Calculated properties

| Compound | Case | Functional | Remark | Result |
|---|---|---|---|---|
| amorphous In-Ga-Zn-O (In:Ga:Zn = 1:1:4) | O atom (bonded to 2 Ga and 1 Zn; 2.79 Å from the defect) at an O vacancy holding one H (charge +1; as H on metal; the missing O was bonded to 1 Ga and 2 Zn; nearest metals Ga at 1.7 Å, Zn at 1.9 Å, Zn at 2.9 Å, Ga at 3.4 Å and Zn at 3.4 Å) | LAK on r2SCAN geometries | such values missed their lab check; a learned potential made the glass | ¹⁷O C_Q 4.60 MHz |
| 4H-carborundum | substitutional copper impurity at the silicon site (CuSi), 4H polytype, charge -1, spin 1, on the hexagonal site of Si, about C3v symmetry, nucleus: Si with 4 C at 1.84 to 1.90 Å, 3.14 Å from the atom with the most spin, mean of 3 alike | DD-PBE0 on HSE06 geometries | not fully relaxed | atomic spin population (Voronoi partitioning) 0.003 electrons |
| low-density a-InGaZnO₄ (ρ = 5.24 g/cm³) | Zn atom (bonded to 4 O at 1.92 to 2.18 Å), defect-free, quenched sample 4 | HSE06 on r2SCAN geometries | such values missed their lab check; a learned potential made the glass | ⁶⁷Zn quadrupolar coupling constant C_Q 32.3 MHz |
| ClF₃ on clean anatase TiO₂(101) | coverage 0.86 per nm², intact | r2SCAN+rVV10 | at best metastable, as a reacted form is lower in r2SCAN+rVV10 | distortion energy of the surface on adsorption 0.41 eV; ΔE_def of the adsorbate 0.48 eV; interaction energy of the deformed adsorbate and surface -2.10 eV; nonlocal vdW term of the adsorption energy -0.27 eV; change in zero-point energy upon adsorption 0.03 eV; maximum harmonic frequency of the adsorbate 639 cm-1 |